Computed values

We ran r2SCAN+rVV10 on EtCpH adsorbed on hydroxylated α-Al2O3(0001), with 15.3 bridging OH per nm² (coverage 0.73 per nm², intact) and found that its deformation energy of the surface is 0.02 eV, its deformation energy of the adsorbate is 0.01 eV, its interaction energy between the distorted adsorbate and distorted surface is -0.78 eV and its nonlocal vdW term of the adsorption energy is -0.41 eV. We ran r2SCAN+rVV10 on HCHO adsorbed on hydroxylated m-HfO2(-111), 2.3 terminal + 2.3 bridging OH nm⁻² (non-dissociative adsorption, θ = 0.76 nm⁻²) (remark: a bond of the surface opens) and found that its deformation energy of the surface is 1.59 eV, its deformation energy of the adsorbate is 1.63 eV, its interaction energy between the distorted adsorbate and distorted surface is -4.75 eV, its nonlocal vdW term of the adsorption energy is -0.21 eV, its adsorption-induced change in zero-point energy is 0.17 eV and its highest-frequency harmonic mode of the adsorbate is 2993 cm⁻¹. We ran r2SCAN+rVV10 on XeF2 adsorbed on hydroxylated rutile SnO2(110), with 4.7 terminal OH and 4.7 bridging OH per nm² (coverage 0.78 per nm², intact) and found that its deformation energy of the surface is 0.04 eV, its deformation energy of the adsorbate is 0.00 eV, its interaction energy between the distorted adsorbate and distorted surface is -0.52 eV, its nonlocal vdW term of the adsorption energy is -0.24 eV, its adsorption-induced change in zero-point energy is 0.02 eV and its highest-frequency harmonic mode of the adsorbate is 528 cm⁻¹. When CHF3 on freestanding 1L-MoS2 (non-dissociative adsorption, θ = 0.72 nm⁻²) is calculated with r2SCAN+rVV10, the deformation energy of the surface is 0.00 eV, the deformation energy of the adsorbate is 0.00 eV, the interaction energy between the distorted adsorbate and distorted surface is -0.19 eV, the nonlocal vdW term of the adsorption energy is -0.14 eV, the adsorption-induced change in zero-point energy is 0.01 eV and the highest-frequency harmonic mode of the adsorbate is 3091 cm⁻¹. We ran r2SCAN+rVV10 on hydroxylated wurtzite ZnO(10-10) with 3.0 terminal OH, 3.0 bridging OH and 3.0 H2O per nm², with N2O adsorbed (non-dissociative adsorption, θ = 0.75 nm⁻²) and found that its deformation energy of the surface is 0.01 eV, its deformation energy of the adsorbate is 0.00 eV, its interaction energy between the distorted adsorbate and distorted surface is -0.38 eV, its nonlocal vdW term of the adsorption energy is -0.17 eV, its adsorption-induced change in zero-point energy is 0.02 eV and its highest-frequency harmonic mode of the adsorbate is 2345 cm⁻¹. When AlCl3 adsorbate on a hydroxylated In2O3(111) surface (bixbyite structure) with a bridging OH coverage of 3.4 per nm² (non-dissociative adsorption, θ = 0.56 nm⁻²) is calculated with r2SCAN+rVV10 (remark: at best metastable, as a reacted form is lower in r2SCAN+rVV10), the deformation energy of the surface is 0.63 eV, the deformation energy of the adsorbate is 1.01 eV, the interaction energy between the distorted adsorbate and distorted surface is -4.91 eV, the nonlocal vdW term of the adsorption energy is -0.41 eV, the adsorption-induced change in zero-point energy is 0.04 eV and the highest-frequency harmonic mode of the adsorbate is 715 cm⁻¹. We ran r2SCAN+rVV10 on AlMe3 adsorbed on α-quartz SiO2(0001) with 9.7 geminal silanols per nm² (non-dissociative adsorption, θ = 0.70 nm⁻²) and found that its deformation energy of the surface is 0.35 eV, its deformation energy of the adsorbate is 0.29 eV, its interaction energy between the distorted adsorbate and distorted surface is -1.69 eV and its nonlocal vdW term of the adsorption energy is -0.32 eV. We ran r2SCAN+rVV10 on HfCl4 on clean Ge(111)-(2×2) with adatoms and rest atoms (non-dissociative adsorption, θ = 0.60 nm⁻²) and found that its deformation energy of the surface is 0.09 eV, its deformation energy of the adsorbate is 0.40 eV, its interaction energy between the distorted adsorbate and distorted surface is -1.49 eV, its nonlocal vdW term of the adsorption energy is -0.39 eV, its adsorption-induced change in zero-point energy is 0.01 eV and its highest-frequency harmonic mode of the adsorbate is 361 cm⁻¹. When MeOH adsorbed on Si0.5Ge0.5(100), with OH on each dimer's Si and H on its Ge, on alternate sides of the row (non-dissociative adsorption, θ = 0.82 nm⁻²) is calculated with r2SCAN+rVV10 (remark: one random arrangement of the alloy), the deformation energy of the surface is 0.05 eV, the deformation energy of the adsorbate is 0.00 eV, the interaction energy between the distorted adsorbate and distorted surface is -0.76 eV, the nonlocal vdW term of the adsorption energy is -0.13 eV, the adsorption-induced change in zero-point energy is 0.05 eV and the highest-frequency harmonic mode of the adsorbate is 3612 cm⁻¹. We ran r2SCAN+rVV10 on OH adsorbed on bare rutile-phase TiO2(110) (non-dissociative adsorption, θ = 0.87 nm⁻²) (remark: a self-trapped state could be lower; the gap nearly closes, so it's sensitive to the cell and method; a bond of the surface opens) and found that its deformation energy of the surface is 2.08 eV, its deformation energy of the adsorbate is 0.00 eV, its interaction energy between the distorted adsorbate and distorted surface is -3.43 eV, its nonlocal vdW term of the adsorption energy is -0.10 eV, its adsorption-induced change in zero-point energy is 0.12 eV and its highest-frequency harmonic mode of the adsorbate is 3765 cm⁻¹. When C2H4 on Si(111) whose top Si atoms each carry one H (non-dissociative adsorption, θ = 0.87 nm⁻²) is calculated with r2SCAN+rVV10 (remark: at best metastable, as a reacted form is lower in r2SCAN+rVV10), the deformation energy of the surface is 0.00 eV, the deformation energy of the adsorbate is 0.00 eV, the interaction energy between the distorted adsorbate and distorted surface is -0.13 eV, the nonlocal vdW term of the adsorption energy is -0.10 eV, the adsorption-induced change in zero-point energy is 0.02 eV and the highest-frequency harmonic mode of the adsorbate is 3218 cm⁻¹. When MoO2Cl2 on the bare (111) surface of bixbyite Y2O3 (non-dissociative adsorption, θ = 0.52 nm⁻²) is calculated with r2SCAN+rVV10 (remark: partly dissociated, with a bond stretched by over 18%; at best metastable, as a reacted form is lower in r2SCAN+rVV10), the deformation energy of the surface is 1.95 eV, the deformation energy of the adsorbate is 2.97 eV, the interaction energy between the distorted adsorbate and distorted surface is -8.28 eV, the nonlocal vdW term of the adsorption energy is -0.44 eV, the adsorption-induced change in zero-point energy is 0.03 eV and the highest-frequency harmonic mode of the adsorbate is 1026 cm⁻¹. When HfCl4 adsorbed on bare Pd(111) (coverage 0.95 per nm², intact) is calculated with r2SCAN+rVV10, the deformation energy of the surface is 0.05 eV, the deformation energy of the adsorbate is 1.64 eV, the interaction energy between the distorted adsorbate and distorted surface is -3.93 eV, the nonlocal vdW term of the adsorption energy is -0.75 eV, the adsorption-induced change in zero-point energy is 0.01 eV and the highest-frequency harmonic mode of the adsorbate is 350 cm⁻¹. When atomic Br adsorbed on bare C54-TiSi2(001) (coverage 0.64 per nm²) is calculated with r2SCAN+rVV10 (remark: the clean slab may have lower forms; the thin slab distorts; the surface is metastable, as it has a lower form; a bond of the surface opens), the deformation energy of the surface is 0.31 eV, the interaction energy between the distorted adsorbate and distorted surface is -4.23 eV, the nonlocal vdW term of the adsorption energy is -0.19 eV, the adsorption-induced change in zero-point energy is 0.02 eV and the highest-frequency harmonic mode of the adsorbate is 119 cm⁻¹. We ran r2SCAN+rVV10 on EtSH adsorbed on Ru(0001), with a quarter layer of O in hcp hollows (2×2) (non-dissociative adsorption, θ = 0.99 nm⁻²) and found that its deformation energy of the surface is 0.06 eV, its deformation energy of the adsorbate is 0.05 eV, its interaction energy between the distorted adsorbate and distorted surface is -1.82 eV and its nonlocal vdW term of the adsorption energy is -0.43 eV. When pyridine adsorbed on bare RuO2(110) (non-dissociative adsorption, θ = 0.85 nm⁻²) is calculated with r2SCAN+rVV10 (remark: the slab's magnetism is unchecked; the slab's magnetism is probably much exaggerated), the deformation energy of the surface is 0.14 eV, the deformation energy of the adsorbate is 0.03 eV, the interaction energy between the distorted adsorbate and distorted surface is -2.28 eV and the nonlocal vdW term of the adsorption energy is -0.41 eV.